Computed values

| Compound | Space group | Case | Theory | Remark | Result | observed |
|---|---|---|---|---|---|---|
| gas-phase dissociation CoCl2(tmeda) → CoCl(tmeda) + Cl | - | tmeda: tetramethylethylenediamine | PBE0-D3(BJ)//ωB97X-D3(BJ) | not checked against measurements | bond dissociation energy at 0 K 4.35 eV | - |
| a-InGaO (In:Ga = 2:1) | - | In atom (bonded to 6 O at 2.14 to 2.44 Å), defect-free, quenched sample 2 | LAK on r2SCAN geometries | such values missed their lab check, which had only other elements; a learned potential made the glass; the sign means little, as η is near 1 | quadrupole coupling C_Q of ¹¹⁵In 200 MHz | - |
| a-InGaZnO (In:Ga:Zn = 1:3:2) | - | O atom (bonded to 1 Ga and 2 Zn; 3.11 Å from the defect) at an O vacancy (charge 0; the missing O was bonded to 1 In and 3 Ga; nearest metals Ga at 1.4 Å, Ga at 1.5 Å, Ga at 2.4 Å, In at 2.4 Å and Ga at 3.2 Å) | HSE06 on r2SCAN geometries | such values missed their lab check; a learned potential made the glass | quadrupole coupling C_Q of ¹⁷O 2.10 MHz | - |
| the hcp Ti(0001) / hcp Ru(0001) junction | - | the lowest in energy of 3 small samples, listed from the bottom up, matched at 13:16 surface cells, strained by up to 1.1%, each crystal's close-packed rows turned from the last one's by 14°, with about 25% of the atoms exchanged at random between the two interfacial planes | PBEsol + Landauer transport | the same calculation in r2SCAN missed its lab check on sharp joins of pure metals; the mixing is imposed, and needn't be stable; may not be converged | specific resistance 1.79 fΩ m²; mean electron reflection probability (incident from the lower Ti) 47.8 %; mean electron reflection probability (incident from the upper Ru) 79.1 %; Landauer conductance per area 0.3541 ×10¹⁵ S/m² | - |
| interstitial hydrogen in amorphous indium tin zinc oxide (In:Sn:Zn = 3:1:2) | - | 145-atom sample no. 4 | DD-PBE0 + transition-state theory with r2SCAN prefactors | a learned potential made the glass; the activation energy is too high, to judge by measurements | log10 of the defect's diffusivity in cm²/s (charge +1, at 100 °C) -16.7; log10 of the defect's diffusivity in cm²/s (charge +1, at 200 °C) -13.6; log10 of the defect's diffusivity in cm²/s (charge +1, at 300 °C) -11.6; log10 of the defect's diffusivity in cm²/s (charge +1, at 400 °C) -10.2 | - |
| free-standing (001) slab of tetragonal (P42/nmc) HfO2 with 8 cation layers | - | indexed on a 3.6 × 3.6 × 5.2 Å cell, with 2 H2O taken up on each face per 25 Å² cell | r2SCAN+rVV10 | not checked against measurements; it may have no barrier to the lower form; only metastable | mean bond length in cation layer 1 (counted from the surface, mean of both faces) 2.177 Å; mean bond length in cation layer 2 (counted from the surface, mean of both faces) 2.144 Å; mean bond length in cation layer 3 (counted from the surface, mean of both faces) 2.159 Å; mean bond length in cation layer 4 (counted from the surface, mean of both faces) 2.154 Å | - |
| gas-phase dissociation TiCl(NMe2) → TiCl + NMe2 | - | - | ωB97M-V//ωB97X-D3(BJ) | not checked against measurements | bond dissociation energy at 0 K 3.49 eV | - |
| PEt3 adsorbed on α-cristobalite SiO2(101) with 4.9 single silanols per nm² | - | coverage 0.61 per nm², intact | r2SCAN+rVV10 | - | net Bader charge on the adsorbate 0.12 e; vacuum level shift on adsorption -0.49 eV | - |
| a-InZnO (In:Zn = 2:1) | - | O atom (bonded to 4 In; 3.08 Å from the defect) at an O vacancy (charge +2; the missing O was bonded to 3 In; nearest metals In at 2.2 Å, In at 2.4 Å, In at 2.6 Å, In at 3.2 Å and Zn at 3.3 Å) | DFT (r2SCAN) | not checked against measurements; a learned potential made the glass; without the cell's charged background, about 0.2 eV higher per unit of positive charge; with the core hole its sign may differ | initial-state O 1s binding-energy shift (relative to its element's mean in the defect-free film) 0.26 eV; initial-state O 1s binding-energy shift (relative to the same atom without the defect) 0.04 eV | - |
| monoclinic Ga2O3 | - | N on the O site paired with Mg on the Ga site, in its lowest form at each charge | DFT (r2SCAN) | the supercell may bias an open shell's anisotropy; not checked against measurements | lowest principal value of the elastic dipole (positive if it expands the crystal) (charge +3, Fermi level at the valence band top) 5.2 eV; middle principal value of the elastic dipole (positive if it expands the crystal) (charge +3, Fermi level at the valence band top) 15.3 eV; highest principal value of the elastic dipole (positive if it expands the crystal) (charge +3, Fermi level at the valence band top) 21.8 eV | - |
| a-InGaZnO4 model prepared by cooling at 270 K/ps | - | Ga atom (bonded to 5 O; 3.90 Å from the defect) at interstitial H (charge +1; as a hydroxyl; nearest metals Zn at 2.2 Å, Ga at 2.4 Å, Zn at 2.6 Å, Zn at 2.7 Å and In at 2.7 Å) | LAK on r2SCAN geometries | such values missed their lab check; a learned potential made the glass | quadrupole coupling C_Q of ⁷¹Ga -17.7 MHz | - |
| RuOF3/Ru(0001) | - | - | optB88-vdW//rev-vdW-DF2 | the same calculation in rev-vdW-DF2 missed its lab check | adsorption energy (negative if bound) -4.59 eV; formation energy (against Ru(s), HF(g), H2O(g) and H2(g)) -0.30 eV | - |
| a-InGaO (In:Ga = 1:5) | - | O atom (bonded to 1 In and 2 Ga; 3.93 Å from the defect) at interstitial H (charge +1; as a hydroxyl; nearest metals Ga at 2.4 Å, Ga at 2.5 Å, In at 2.7 Å, Ga at 2.8 Å and Ga at 3.0 Å) | DFT (r2SCAN) | such values missed their lab check; a learned potential made the glass | quadrupole coupling C_Q of ¹⁷O 4.00 MHz; field-gradient asymmetry η 0.86 | - |
| an isolated pair of neutral As and Sn atoms | - | lowest electronic state found, the interaction energy over the bare nuclei's repulsion | scalar-relativistic r2SCAN | not checked against measurements | screening function (1.3 Å apart) 0.00258; screening function (1.4 Å apart) 0.00177; screening function (1.5 Å apart) 0.00119; screening function (1.6 Å apart) 0.000755; screening function (1.8 Å apart) 0.000197; screening function (2 Å apart) -9.04e-05 | - |
| surface-bound TaI5 on silicon-terminated TaSi2(10-12) | - | - | detailed balance with unit sticking on optB88-vdW//rev-vdW-DF2 | the same calculation in rev-vdW-DF2 missed its lab check on binding energies; some starts fell apart, so it may be short-lived | log10 of the desorption rate constant in s⁻¹ (200 °C) -8.8; log10 of the desorption rate constant in s⁻¹ (300 °C) -4.1; log10 of the desorption rate constant in s⁻¹ (400 °C) -0.9 | - |
| amorphous Al2O3 surface bearing 7.2 OH groups per nm² | - | reaction O-H* + WCl5 → O-WCl4* + HCl at a full inhibitor layer of bis(dimethylamino)dimethylsilane (bound by SiMe2(NMe2)2 + H* → SiC4H12N* + C2H7N; 1.8 per nm²), less one molecule per cell,, 1.11 nm² cell, gas at 10 Pa | transition-state theory on optB88-vdW//r2SCAN+rVV10 | not checked against measurements; one patch of a glass that a learned potential made; the slab has a lower form; with estimated vibrations | Arrhenius activation energy of the reaction from the adsorbed state (400 °C) 0.59 eV; log10 of the rate constant of the reaction from the adsorbed state in s⁻¹ (400 °C) 9.4; log10 of the reverse rate constant in s⁻¹ (400 °C) 7.7; log10 of the reaction probability per collision (400 °C) 0.0 | - |
| Al(EtCp) adsorbed on Al/Ni-terminated NiAl(110) | - | - | RPBE//rev-vdW-DF2 | the same calculation in rev-vdW-DF2 missed its lab check | adsorption energy (negative if bound) -1.66 eV; formation energy (against Al(s), CH4(g) and H2(g)) 7.04 eV | - |
| diamond cubic Si | - | interstitial O paired with interstitial H, charge 0, spin 1/2, about Cs symmetry, nucleus: Si with 1 O at 1.65 Å and 3 Si at 2.33 to 2.35 Å, 4.47 Å from the atom with the most spin | hybrid DFT (HSE06) | this charge is never the stable one; probably depends on the cell's size; the isotropic part lacks core polarization | principal ²⁹Si hyperfine value (smallest in size) -16.9 MHz; principal ²⁹Si hyperfine value (middle in size) -17.0 MHz; principal ²⁹Si hyperfine value (largest in size) -19.0 MHz | - |
| a-SiOCN (11 at.% H, Si40O40N18C10H14 supercell) | - | reaction Si-O + HF → Si-F + H-O of one molecule with one Si-O bond, at one 1.66 Å bond picked as typical, with the attacked Si bonded to 2 O, 1 N and 1 C, and the leaving O to 2 Si at an angle of 120° to the bond, at the transition state | r2SCAN+rVV10 | the glass is a bond-switching model; the attacked bond doesn't fully break | imaginary wavenumber with the rest of the glass held still 575 cm-1; distance from the attacked Si to the leaving O 1.78 Å; distance from the attacked Si to the molecule's F 2.00 Å; distance from the molecule's F to the transferred H 1.18 Å; distance from the leaving O to the transferred H 1.19 Å | - |
| gaseous SnHI3 | - | name: hydridotriiodotin | binary-encounter-Bethe (BEB) theory on Hartree-Fock orbitals with an ωB97M-V threshold | not checked against measurements | peak total electron-impact ionization cross section 19.3 Å²; electron energy at the peak of the ionization cross section 54 eV | - |
| gaseous RhCp(PMe3) | - | name: (cyclopentadienyl)(trimethylphosphine)rhodium | B2GP-PLYP-D3(BJ)//ωB97X-D3(BJ) | not checked against measurements | anion vertical detachment energy 1.32 eV | - |
| bcc molybdenum (110) junction with a 15-atomic-plane N-terminated rock-salt TiN(111) liner | - | listed from the bottom up, matched at 10:9:10 surface cells, strained by up to 0.9%, close-packed rows parallel | DFT (r2SCAN) | an idealized interface | interlayer spacing (between the TiN and the upper Mo) 1.24 Å; shortest N-Mo distance (between the TiN and the upper Mo) 2.08 Å; shortest Ti-Mo distance (between the TiN and the upper Mo) 2.91 Å | - |
| β-Si3N4(0001) with 6.0 Si-H and 6.0 NH per nm² | - | recoil ejection of NH from the surface, kick along the outward normal to the group NH as a whole, which has 2 N-Si bonds to the surface and whose N lies 1.22 Å below the highest atom, 1.50 nm² cell at 0 K, one trajectory after a recoil of 11.21 eV | r2SCAN molecular dynamics | - | greatest force pulling the NH back 6.70 eV/Å; rise of the NH at the greatest force 0.8 Å; angle of its flight from the normal (as the NH comes clear) 52 degrees; kinetic energy of its lateral motion (as the NH comes clear) 0.53 eV; kinetic energy of its rotation and vibration (as the NH comes clear) 0.15 eV; kinetic energy of the slab (as the NH comes clear) 1.66 eV | - |
| MoSe2 (2H polytype, P63/mmc) containing 5.0×10²⁰ Ta atoms per cm³ on 3.12% of its Mo lattice sites | - | bulk layered crystal, periodic array of neutral dopants, at the undoped r2SCAN+rVV10 lattice, no spin-orbit coupling | TASK on r2SCAN+rVV10 geometries | the same calculation in HSE06 missed its lab check | optical effective mass (undoped host with as many holes in rigid bands) 0.947 m_e; unscreened plasma energy (undoped host with as many holes in rigid bands) 0.857 eV | - |
| gaseous BCl3(PH3)⁻ | - | doublet, anion of: trichloro(phosphine)boron | ωB97X-D3(BJ) | - | shortest B-Cl distance (center to ligand) 1.854 Å; longest B-Cl distance (center to ligand) 1.864 Å; B-P distance 2.091 Å; Cl-B-Cl angle 111 degrees; smallest Cl-B-P angle 108 degrees; largest Cl-B-P angle 109 degrees | - |
| the reaction Mo(N(CH3)2)(NH)* → Mo(HN(CH3)2)N* on Mo/N-terminated β-Mo2N(001) | - | - | r2SCAN+rVV10//rev-vdW-DF2 | this method puts whole depositions too far uphill; the program warned about an electronic state | reaction energy (each species adsorbed separately) 0.71 eV | - |
| gas-phase dissociative electron attachment e⁻ + SeMe(NHMe) → SeMe⁻ + NHMe | - | - | ωB97M-V//ωB97X-D3(BJ) | not checked against measurements | thermochemical threshold energy at 0 K 0.53 eV | - |
| bare RuAl(110) | - | surface Ru atom (bonded to 6 Al and 4 Ru, and to O and C of the adsorbate; 0.1 Å above the adsorbate-free surface's top heavy atom; one of 2 alike) beside intact adsorbed CoCp(CO)2, coverage 1.00 per nm² | r2SCAN ΔSCF on r2SCAN+rVV10 geometries | its lab check passed, but had no case like this | core-level Ru 3d5/2 binding-energy shift (relative to the substrate's own line) 0.21 eV; initial-state part of the Ru 3d5/2 shift (relative to the substrate's own line) 0.32 eV; final-state (screening) part of the Ru 3d5/2 shift (relative to the substrate's own line) -0.11 eV | - |
| dissociation of adsorbed SiHCl into SiH* and Cl* on Si-terminated t-MoSi2(112) (tetragonal) | - | - | rev-vdW-DF2 | not checked against measurements; the surface itself rearranges | reaction energy (each species adsorbed separately) -0.33 eV | - |
| diamond-cubic Ge | Fd-3m | O on Ge's site, in its lowest form at each charge | DD-r2SCAN | - | transition level above valence band (0/-1) 0.25 eV; pressure coefficient of the transition level's height above the valence band (0/-1) 14 meV/GPa; pressure coefficient of the transition level's depth below the conduction band (0/-1) 34 meV/GPa | Ge (Fd-3m): defect level above the valence band 0.3 eV (for O, acceptor (0/-), substitutional) |
| hydrolysis of the Si–O bond in the SiO2 cluster model Si(OSiH3)2F-OSiH3 by H2O in aqueous solution | - | 3 further explicit waters, in pure water, associative path | LC-ωPBE-D3(BJ)/SMD//B3LYP-D4 | this method missed its lab check | Gibbs energy of the reactant complex relative to the separated reactants (25 °C) 21.7 kJ/mol; Gibbs energy of the first transition state relative to the separated reactants (Si-O forms, 25 °C) 48.7 kJ/mol; Gibbs energy of the first intermediate relative to the separated reactants (adduct, 25 °C) 39.0 kJ/mol; Gibbs energy of the second transition state relative to the separated reactants (2 H transfers, 25 °C) 61.6 kJ/mol; Gibbs energy of the second intermediate relative to the separated reactants (adduct, 25 °C) 59.6 kJ/mol; Gibbs energy of the third intermediate relative to the separated reactants (adduct, 25 °C) 49.6 kJ/mol | - |
| Heusler Rh2CuSn | Fm-3m | - | PBEsol + Boltzmann transport with electron-phonon scattering | the same calculation in r2SCAN missed its lab check | phonon-limited resistivity at 295 K 4.76 μΩ cm; electron mean free path at 295 K, as ρλ over the phonon-limited resistivity 28.3 nm | - |